First-principles data

Task: estimate the a mean-field microkinetic model on rev-vdW-DF2 (worse than guessing on published processes) result for thermal ALD of TiSi2 on silicon-terminated TiSi2(111) (C54 structure) with Ti(C6H6)2 as the precursor followed by SiH2Cl2 as the co-reactant (doses: 10 Pa for 2 s then 100 Pa for 10 s, with 5 s purges) (remark: this model missed its lab check; the model has no sink for the precursor's carbon, so any that stays limits growth; saturation is unsure, as dense layers rebuild the surface; no growth of TiSi2, with solid SiC favoured; that may be false, as this functional puts deposition too far uphill; the lack of growth may be false, as a ligand can't leave in the model).
Answer: net Si GPC at 100 °C 0.00 atoms/nm² and net Ti GPC at 100 °C 0.00 atoms/nm²

Q: What does a mean-field microkinetic model on RPBE//rev-vdW-DF2 (worse than guessing on published processes) give for the Ta((CH3)3CN)(N(CH3)2)3/SiH3N(CH3)2 thermal ALD process for TaSi2 on Si-terminated TaSi2(10-12) (doses: 10 Pa for 2 s then 100 Pa for 10 s, with 5 s purges) (remark: this model missed its lab check; growth from the precursor alone may be false; the model has no sink for the precursor's carbon, so any that stays limits growth; saturation is unsure, as dense layers rebuild the surface; no growth of TaSi2; that may be false, as this functional puts deposition too far uphill)?
A: The net Si GPC at 100 °C is 0.00 atoms/nm², the net Ta GPC at 100 °C is 0.00 atoms/nm², the net Si GPC at 200 °C is 0.00 atoms/nm², the net Ta GPC at 200 °C is 0.00 atoms/nm², the net Si GPC at 300 °C is 0.00 atoms/nm² and the net Ta GPC at 300 °C is 0.00 atoms/nm².

Task: estimate the a mean-field microkinetic model on RPBE//rev-vdW-DF2 (worse than guessing on published processes) result for thermal ALD of WSi2 on Si-terminated tetragonal WSi2(112) from WCl6, then SiH3CH3 (doses: 10 Pa for 2 s then 100 Pa for 10 s, with 5 s purges) (remark: this model missed its lab check; some by-products' volatility is assumed; saturation is unsure, as dense layers rebuild the surface; no growth of WSi2; that may be false, as this functional puts deposition too far uphill; not yet steady).
Answer: net Si GPC at 100 °C -0.014 atoms/nm² and net W GPC at 100 °C 0.00 atoms/nm²